Computed values

compound	system	functional	remark	result
Ge(100)-2×1 saturated with one SH and one H per dimer (SH groups aligned on one side of the row)	band of the Ge-S stretch of SH bonded to Ge (2 modes per cell) at the reacting site before the step S-H* + MoO2Cl2 → S-MoO2Cl* + HCl, 1.3 nm² cell	rev-vdW-DF2	not checked against measurements	IR band intensity per simulation cell (electric field along the surface normal) 9.3 km/mol
β-phase Si3N4 (0001) surface with areal densities of 6.0 NH2/nm² and 6.0 NH/nm²	band of the Mo-N stretch of N bonded to two C and Mo (mixed with the skeletal bend at Mo bonded to four N; the higher in wavenumber of 2 such; one mode per cell) at the reacting site after the step N-H* + Mo(NtBu)2(NMe2)2 → N-Mo(NtBu)2(NMe2)* + HNMe2, 1.5 nm² cell	PBEsol	not checked against measurements; the product may have lower forms; rough, from few k-points	IR band intensity per simulation cell (sum over both field directions parallel to the surface) 100 km/mol